DFT results

With PBEsol ΔSCF on r²SCAN+rVV10 geometries, we obtain for a Cl atom (bonded to W; Cl-W 2.31 Å) of intact adsorbed WCl6 on bare Ir(111) (coverage 0.98 per nm²) (remark: not checked against measurements; at best metastable, as a reacted form is lower) a Cl 2p3/2 BE shift (after adding the work function of the surface without adsorbates, reference: Cl attached to W in WCl$_6$ vapor) of -2.07 eV.
Calculations on a Cl atom (bonded to Si) of intact adsorbed SiH2Cl2 on clean surface of Al$_2$O$_3$ in the amorphous phase (adsorption density 0.90 nm⁻²) with PBEsol ΔSCF on r²SCAN+rVV10 geometries (remark: not checked against measurements; one small patch, and a learned potential made the glass; at best metastable, as a reacted form is lower) yield a Cl 2p3/2 binding energy shift relative to Cl bonded to Si in gas-phase SiH$_2$Cl$_2$ of -0.11 eV.
Calculations on a Cl atom (in AlCl2; bonded to Al; accepting an H bond from O; one of 2 alike) of the adsorbed product of the step O-H* + AlCl3 → O-AlCl2* + HCl on hydroxylated anatase TiO$_2$ (001) facet with 4.7 singly coordinated OH groups per nm² (adsorption density 0.78 nm⁻²) with HSE06 ΔSCF on r²SCAN+rVV10 geometries (remark: not checked against measurements; the real surface's full reconstruction is left out; the product may have lower forms) yield a Cl 2p3/2 binding energy shift relative to Cl bonded to Al in gas-phase AlCl$_3$ of -2.00 eV.
With PBEsol ΔSCF on r²SCAN+rVV10 geometries, we obtain for a Cl atom (in Cl2HSi; bonded to Si; Cl-Si 2.04 Å) of reacted SiHCl3 (split into Cl2HSi (on O) and Cl (on Zn)) on hydroxylated wurtzite ZnO(0001) (5.6 bridging OH/nm²) (adsorption density 0.92 nm⁻²) (remark: not checked against measurements; the slab has an unscreened polarization field; other products may be lower) a Cl 2p3/2 binding energy shift relative to Cl bonded to Si in gas-phase SiHCl$_3$ of -3.20 eV.
Calculations on a Cl atom (in Cl2P; bonded to P, and to Hf of the surface) of reacted PCl3 (split into Cl2P (on Hf and O) and Cl (on Hf)) on hydroxylated m-HfO$_2$($\bar{1}$11) with terminal and bridging OH coverages of 2.3 and 2.3 nm⁻² (adsorption density 0.76 nm⁻²) with r²SCAN ΔSCF on r²SCAN+rVV10 geometries (remark: not checked against measurements; other products may be lower) yield a Cl 2p3/2 binding energy shift relative to Cl bonded to P in gas-phase PCl$_3$ of -2.12 eV, a Cl 2p3/2 BE shift, initial-state part (reference: Cl bonded to P in gas-phase PCl$_3$) of -0.72 eV and a final-state term of ΔBE(Cl 2p3/2) vs. gas-phase PCl$_3$ (reference Cl bonded to P) of -1.40 eV.
Calculations on a Cl atom (in Cl3HMoO2; bonded to Mo) of the adsorbed product of the step O-MoCl4* + H2O2 → O-MoCl3(OOH)* + HCl (earlier: MoCl5 binds at O-H and loses Cl as HCl) on hydroxylated α-cristobalite SiO$_2$(101) (single silanols, 4.9 OH/nm²) (adsorption density 0.61 nm⁻²) with PBEsol ΔSCF on r²SCAN+rVV10 geometries (remark: not checked against measurements; the product may have lower forms) yield a Cl 2p3/2 binding energy shift relative to Cl bonded to H in gas-phase HCl of -2.51 eV.
With PBEsol ΔSCF on r²SCAN+rVV10 geometries, we obtain for a Cl atom (bonded to Al) of intact adsorbed AlCl3 on GaN(10$\bar{1}$0) (clean surface) (adsorption density 1.01 nm⁻²) (remark: not checked against measurements; at best metastable, as a reacted form is lower) a Cl 2p3/2 binding energy shift relative to Cl bonded to Al in gas-phase AlCl$_3$ of -2.35 eV.
Calculations on a Cl atom (bonded to Zn of the surface; accepting 2 H bonds from S) of reacted HCl (split into Cl (on Zn) and H (on S)) on zb-ZnS(110) with one H$_2$S per outermost Zn, 1/3 dissociated into SH + H (adsorption density 0.82 nm⁻²) with HSE06 ΔSCF on r²SCAN+rVV10 geometries (remark: not checked against measurements; the surface is metastable, as it has a lower form; other products may be lower) yield a Cl 2p3/2 binding energy shift relative to Cl bonded to H in gas-phase HCl of -4.59 eV.